DFT results

Formula  Space group  Functional  Enthalpy of formation [eV per atom]  expt.
tetragonal MgVO₂  I4₁/amd  HSE  -2.64  -
hexagonal TmCuO₂  P6₃/mmc  HSE  -2.57  -
Lu4GaTe3  Cmmm  GGA-PBEsol  -1.04  -
tetragonal Pr₂O₂Te (praseodymium oxytelluride)  I4/mmm  r²SCAN  -3.14  -
orthorhombic NaZn₃GaSe₅  P2₁2₁2₁  r²SCAN  -0.88  -
tetragonal LaDyO₂Cl₂  P4mm  r²SCAN+rVV10  -3.55  -
tetragonal Sr₄O₃(O₂)  P4/mmm  r²SCAN  -2.65  -
Ni13Ir8Al2B6  Fm-3m  r²SCAN  -0.29  -
orthorhombic Zn₂TiSnN₄  Pmn2₁  r²SCAN+rVV10  -0.61  -
trigonal Na₂Pd₂In  P-3m1  r²SCAN+rVV10  -0.28  -
orthorhombic NaAlTe₂  Pna2₁  r²SCAN+rVV10  -0.79  -
ScMgHfGaB5  P-3m1  r²SCAN  -0.70  -
triclinic Tl₅Cu₄Sc₁₀S₂₀  P-1  r²SCAN+rVV10  -1.57  -
hexagonal GeSi  P-6m2  r²SCAN  0.03  -
RbCa2Mo2O8(OH)·H2O  Cm  HSE  -2.14  -
LiRh8CuIn10  P4/m  r²SCAN+rVV10  -0.45  -
monoclinic YMgB₅O₁₀  P2₁/c  r²SCAN  -2.91  -
cubic Ba₂PdHfO₆  Fm-3m  r²SCAN  -2.63  -
trigonal Mg₁₁ZnSe₁₂  P3m1  r²SCAN+rVV10  -1.38  -
orthorhombic CuCrO₄ (copper(II) chromate)  Imma  r²SCAN+U  -1.32  -
cubic Sn₃Ge₂₀  Pm-3n  r²SCAN+rVV10  0.08  -
orthorhombic Ba₂PN₃  Cmcm  r²SCAN  -1.01  -
KBaCrO3I  P4/nmm  r²SCAN+rVV10  -2.15  -
monoclinic NiTh₂S₄  P2₁  r²SCANh  -1.95  -
B37N35  P3m1  r²SCAN  -1.28  -
SiSe2  C2/c  r²SCAN+D4  -0.48  SiSe2 (phase not stated): formation enthalpy -177.6 kJ/mol, or -0.6136 eV/atom (single crystal, 298.15 K, fluorine combustion calorimetry)
monoclinic Hf₆PtC₄Cl₃  C2/m  r²SCAN  -1.31  -
monoclinic Ta₆Nb₅V₃B₈C₈  Cm  r²SCAN  -0.77  -
cubic Co₂₃B₆  Fm-3m  r²SCAN  -0.09  -
trigonal CuSc₇Zr₈N₁₆  P-3m1  r²SCAN  -1.95  -
tetragonal LaZnPO  P4/nmm  r²SCAN+rVV10  -2.11  -
monoclinic V₂Mo₂O₁₁  C2/m  r²SCAN  -2.23  -